Calculated properties

(100)-oriented V8N surface in P4_2/mnm, 12.9 Å thin film
functional: SevenNet-l3i5 (machine-learned potential)
surface energy: 2.52 J/m²

SrRuAgP in P4/nmm, (100) surface, 7.9 Å film
functional: DFT (LDA)
remark: doubtful: it includes the strain energy of another functional's geometry
surface energy: 1.31 J/m²

(010)-oriented In2GaP2Sb surface in Imm2, 6.3 Å thin film
functional: DFT-r2SCAN
surface energy: 0.75 J/m²

Ti8Nb in I4/mmm, (110) surface, 18.4 Å film
functional: vdW-DF3-opt1
remark: doubtful: it includes the strain energy of another functional's geometry
surface energy: 1.87 J/m²